Simulation summary

La3Ni3Ge2 (space group Cmcm), (010) surface, 10.3 Å film
functional: r²SCAN
average nearest-neighbour interatomic distance: 2.585 Å
film thickness measured between the outermost atomic centers: 8.316 Å
shortest interatomic distance: 2.501 Å

Ga₂PdPtZr₂ (space group No. 187), (112̄0) face, 6.7 Å slab
functional: r²SCAN
average nearest-neighbour interatomic distance: 2.657 Å
film thickness measured between the outermost atomic centers: 4.965 Å
shortest interatomic distance: 2.531 Å